* rhombohedral Co3Ga4 (R-3m), (0001)-oriented surface, 6.4 Å film: r²SCAN+rVV10 surface energy γ 1.79 J m⁻²
* cubic LaYZnAl (F-43m), neutral antisite Al on the Y sublattice (Al_{Y}), 32-atom cell: DFT-PBEsol electronic density of states near the Fermi level (within about 0.4 eV) 0.759 states/eV per atom
* cubic TiPdZn2 (F-43m), neutral Ti vacancy (V_{Ti}), 32-atom cell: DFT-r2SCAN average displacement of first-nearest-neighbor atoms away from the defect site -0.341 Å, maximum atomic displacement in the host lattice 0.726 Å
* orthorhombic K2CdO2 (Pbcn): DFT-HSE06 calculated largest spacing between adjacent energy levels near the Fermi level 2.695 eV, calculated HOMO-LUMO energy gap ΔEHL 2.695 eV
* rhombohedral ordered Cd0.2Zn0.8Se0.4Te0.6 (R3m), (11-20)-oriented surface, 6.3 Å film: DFT (LDA) (remark: doubtful: it includes the strain energy of another functional's geometry) surface energy γ 0.38 J m⁻²
* antifluorite Mg2Ge (Fm-3m), (111) surface, 7.4 Å film: DFT-r2SCAN surface energy γ 0.67 J m⁻²
* orthorhombic Ti4SiCN (Cmc21): DFT-r2SCAN mass density 4.710 g/cc, mean nearest-neighbour distance 2.158 Å, unit-cell parameter a 3.132 Å, b-axis length 10.26 Å, c lattice constant 10.78 Å, avg. distance from N to its 6 NNs 2.124 Å
* hexagonal Zr4RuAlC2 (P-6m2), (11-20)-oriented surface, 6.5 Å film: DFT-PBEsol electron work function 3.14 eV